Calculated properties

Al–Ga co-doped polar o-phase ZrO2 (Pca2_1) with Al on 3.12% and Ga on 3.12% of cation sites, compensated by vacancies on 1.56% of O sites, mechanically free, single SQS configuration Zr30AlGaO63, uniform polarization flip, spacer layers turn polar and polar layers turn into spacers; DFT (PBEsol) (remark: not checked against measurements); switching barrier 28.5 meV per formula unit; energy of the reversed state relative to the start, with the dopants left in place 24.7 meV per formula unit; spontaneous polarization (half the charge switched along c) 42.5 μC/cm²
loss of one I atom from adsorbed SiIOH to the surface, forming SiOH* and I*, on Si-terminated MoSi2(112) in the tetragonal phase; rev-vdW-DF2; Si-I distance in the transition state (breaking bond) 2.73 Å; magnitude of the transition state's imaginary frequency (rigid slab) 8 cm-1; net Bader charge on the adsorbate in the transition state -0.21 e; zero-point correction to the forward barrier -0.02 eV
(MeCp)Ir(CHD)/O2 thermal ALD process for Ir on Ir(111), doses: 10 Pa for 2 s then 100 Pa for 10 s, with 5 s purges, chd: 1,3-cyclohexadiene; a mean-field microkinetic model on optB88-vdW//rev-vdW-DF2 (worse than guessing on published processes) (remark: this model missed its lab check; the model has no sink for the precursor's carbon, so any that stays limits growth; self-limited growth; the outcome rests on a by-product's vapour pressure, which is very unsure); net Ir growth per cycle (400 °C) 0.62 atoms/nm²
tetragonal P42/nmc phase of Hf0.5Zr0.5O2 with Ge on 6.25% of the cation sublattice and charge-uncompensated vacancies on 1.56% of the O sublattice, fully relaxed, single Hf15Zr15Ge2O63 SQS; r2SCAN+rVV10 (remark: the tetragonal cell is distorted, and is tetragonal only on average); volume per cation site 33.30 Å³
CHOH* dissociation to COH* + H* at the (111) surface of molybdenum; RPBE//rev-vdW-DF2 (remark: not checked against measurements); reaction energy (each species adsorbed separately) -0.41 eV
the gas-phase dissociative electron attachment e⁻ + Si(SiMe3)F2 → SiF2 + SiMe3⁻; CCSD(T)//ωB97X-D3(BJ) (remark: not checked against measurements); thermochemical threshold energy at 0 K 0.43 eV
IGZO (P2/m, No. 10), O self-interstitial, ordered-cation model, N↑ − N↓ equivalent to 0 μB at q = +2 and 1 μB at q = +1; HSE06 hybrid DFT (remark: one vibration describes it poorly; such barriers missed their lab check, and real ones can be far lower); classical capture barrier from the configuration-coordinate curves (hole capture at charge +1) 1.09 eV
amorphous Si3N4 film surface with NH2 and NH site densities of 4.3 and 4.3 nm⁻², respectively, reaction N-H* + Hf(NMe2)4 → N-Hf(NMe2)3* + HNMe2 (Hf(NMe2)4 = tetrakis(dimethylamido)hafnium) at a full inhibitor layer of butylamine (bound by BuNH2 → C4H11N*; 1.7 per nm²), less one molecule per cell,, cell footprint 1.16 nm²; r2SCAN+rVV10 (remark: one patch of a glass that a learned potential made; the slab has a lower form); reacting H-N distance at the transition state (shortest of 4) 1.02 Å; reacting H-N distance at the transition state (longest of 4) 3.04 Å; reacting Hf-N distance at the transition state (shorter of two) 2.34 Å; reacting Hf-N distance at the transition state (longer of two) 2.38 Å
SiF2CH3 on Ni-terminated δ-Ni2Si(100), indexed with b < a < c; rev-vdW-DF2; shortest bond from adsorbate C to surface Ni 2.30 Å; shortest bond from adsorbate Si to surface Ni 2.25 Å; longest C-H bond length within the adsorbate 1.13 Å; C-Si bond length within the adsorbate 1.91 Å; Si-F bond length within the adsorbate 1.62 Å
O_i near the a-Al2O3/a-InGaZnO4 interface, d = 0.5 Å from interface 1 into a-InGaZnO4, bonding: 1 O (q = +2), 2 Ga + 1 Zn (q = -2); HSE06 hybrid DFT (remark: one site in one model; this method missed its lab check); isotropic O-17 hyperfine coupling of the atom with the most spin (charge state +1) -56.6 MHz
initially bare CoSi2(111), ending in a Si-Co-Si trilayer, after adsorbing 3.6 F per nm², simulation cell with a 1.10 nm² cross-section parallel to the surface; r2SCAN+rVV10 (remark: from a provisional projection); mean F-Si ICOHP (added F bonded to 1 Si) -7.97 eV; mean F-Si bond order ICOBI (added F bonded to 1 Si) 0.63
amorphous HfO2 with 6.7 OH/nm², reaction Hf(NMe2)4 → HfC8H24N4(H)* (in which the surface's O-H bond parts, with what it took from the surface in brackets; Hf(NMe2)4 = tetrakis(dimethylamido)hafnium) at a full inhibitor layer of trimethoxy(propyl)silane (bound by Si(nPr)(OMe)3 + H* → SiC5H13O2* + CH4O; 2.5 per nm²), A = 1.19 nm², P = 10 Pa; transition-state theory on rev-vdW-DF2//r2SCAN+rVV10 (remark: not checked against measurements; an unconfirmed saddle; one patch of a glass that a learned potential made; the product can fall back, so it assumes a further step that takes 1 s; with estimated vibrations); log10 of the net rate per site in s⁻¹, ignoring competing reactions (150 °C) -25.3; log10 of the net rate per site in s⁻¹, ignoring competing reactions (250 °C) -24.4; log10 of the net rate per site in s⁻¹, ignoring competing reactions (350 °C) -23.8
nitrided SiO2 on 4H-SiC(11-20), N atom (bonded to 3 Si at 1.70 to 1.81 Å; 1.7 Å from the defect's centre; 0.9 Å into the 4H-SiC from the interface) at a Si dangling bond (backed by two C and one N) (charge +1; 0.9 Å into the 4H-SiC from the interface) in a stack; PBEsol ΔSCF on HSE06 geometries (remark: atoms' shifts narrowly missed their lab check; one small model of the interface); core-level N 1s binding-energy shift (relative to the same atom without the defect) 0.96 eV; initial-state part of the N 1s shift (relative to the same atom without the defect) 1.13 eV; final-state (screening) part of the N 1s shift (relative to the same atom without the defect) -0.17 eV
oxidative addition reaction Ru(CH2CHCHCH2)(CO)2 + SiH4 → RuH(CH2CHCHCH2)(SiH3)(CO)2 in the gas phase; ωB97M-V//ωB97X-D3(BJ) (remark: this method missed its lab check on transition metals' reaction enthalpies; the bond is only partly broken in the product); reaction enthalpy at 298 K -112.0 kJ/mol; Gibbs energy of reaction at 100 °C and 1 bar -54.3 kJ/mol; Gibbs energy of reaction at 200 °C and 1 bar -38.7 kJ/mol; Gibbs energy of reaction at 300 °C and 1 bar -23.4 kJ/mol; Gibbs energy of reaction at 400 °C and 1 bar -8.2 kJ/mol
NEt3 adsorbed on Si(100)-(2×1), with one Cl on each dimer atom, molecularly adsorbed at 0.85 per nm²; r2SCAN+rVV10; shortest nonbonded distance from adsorbate N to surface Cl 3.22 Å
a-In-Ga-O (cation ratio In:Ga = 1:1), O atom (bonded to 2 In and 1 Ga; 3.37 Å from the defect) at interstitial H (charge +1; as a hydroxyl; nearest metals Ga at 2.3 Å, Ga at 2.3 Å, Ga at 2.5 Å, Ga at 2.9 Å and In at 3.2 Å); HSE06 on r2SCAN geometries (remark: such values missed their lab check; a learned potential made the glass; the sign means little, as η is near 1); quadrupole coupling C_Q of ¹⁷O 5.22 MHz
gaseous tmeda, name: tetramethylethylenediamine; binary-encounter-Bethe (BEB) theory on Hartree-Fock orbitals with an ωB97M-V threshold (remark: not checked against measurements); electron-impact ionization rate coefficient (Maxwellian electrons, kT = 2 eV) 5.6e-16 m³/s; electron-impact ionization rate coefficient (Maxwellian electrons, kT = 3 eV) 3.9e-15 m³/s; electron-impact ionization rate coefficient (Maxwellian electrons, kT = 5 eV) 2.5e-14 m³/s; electron-impact ionization rate coefficient (Maxwellian electrons, kT = 10 eV) 1.3e-13 m³/s
gas-phase protolysis CoCp(CO)2 + HCl → CoCl(CO)2 + CpH; transition-state theory with Eckart tunneling on PW6B95-D3(BJ)//ωB97X-D3(BJ) (remark: the same calculation in ωB97M-V missed its lab check on rates; needs a change of spin, so may be far slower); log10 of the rate constant in cm³ molecule⁻¹ s⁻¹ (100 °C, triplet path, high-pressure limit) -20.8; log10 of the rate constant in cm³ molecule⁻¹ s⁻¹ (200 °C, triplet path, high-pressure limit) -19.0; log10 of the rate constant in cm³ molecule⁻¹ s⁻¹ (300 °C, triplet path, high-pressure limit) -17.8; log10 of the rate constant in cm³ molecule⁻¹ s⁻¹ (400 °C, triplet path, high-pressure limit) -16.9
Bi segregated at the Σ3 (112)[1-10] symmetric tilt grain boundary in fcc Cu, substitutional at the most compressed Cu site, one solute per 0.63 nm²; r2SCAN meta-GGA (remark: this method missed its lab check); segregation energy from a substitutional site in bulk Cu (negative if bound) 0.25 eV
GaN(0001), with three F for every four top Ga atoms, etch step *GaF2 + HCl(g) → *GaF2-Cl + H (on 1 N) (HCl splitting its H-Cl bond), 1.05 nm² cell; ωB97M-V//r2SCAN+rVV10 (remark: not checked against measurements; other bonds change too; the polar slab has an unscreened field); reaction energy (from the separated reactants to the product) -0.90 eV
Si-terminated NiSi2(111) slab with Ru substituted at one Si site 3.0 Å below the surface, structural relaxation displaces ruthenium from the site; rev-vdW-DF2; height of Ru above the clean surface's top atoms -2.27 Å; displacement of Ru from the lattice site 2.37 Å; distance from Ru to the nearest Si 2.40 Å; distance from Ru to the nearest Ni 2.68 Å; Bader charge of Ru -0.71 e; largest displacement of a host atom 0.29 Å
α-gallium(III) oxide (R-3c, No. 167), Au atom occupying a Ga lattice site; HSE06 hybrid DFT; distance from the Au atom to its nearest neighbour, O (charge +2) 1.98 Å; displacement of the Au atom from the lattice site (charge +2) 0.16 Å; distance from the Au atom to its nearest neighbour, O (charge +1) 1.99 Å; displacement of the Au atom from the lattice site (charge +1) 0.11 Å; distance from the Au atom to its nearest neighbour, O (charge 0) 2.08 Å; displacement of the Au atom from the lattice site (charge 0) 0.00 Å
isolated system of one neutral nickel atom and one neutral technetium atom, lowest electronic state found, positive when Tc carries the partial positive charge; scalar-relativistic r2SCAN; dipole moment (1.3 Å apart) 2.26 D; dipole moment (1.4 Å apart) 2.25 D; dipole moment (1.5 Å apart) 2.05 D; dipole moment (1.6 Å apart) 1.14 D; dipole moment (1.8 Å apart) 0.92 D; dipole moment (2 Å apart) 0.80 D
a shorted capacitor of polar (Pca21) Hf0.5Zr0.5O2 (001) between W(110) electrodes, 8 cation planes thick, ordered alloy, bcc W strained to fit the film, abrupt single-domain model, polarization counted from cubic fluorite, with Ti in place of all the outermost cations at its top interface, at the bottom electrode; RPBE on r2SCAN+rVV10 geometries (remark: the same calculation in r2SCAN+rVV10 missed its lab check; includes any change in the interface's bonding); change in the electron barrier on polarization switching (pointing away from the electrode minus toward it) -0.26 eV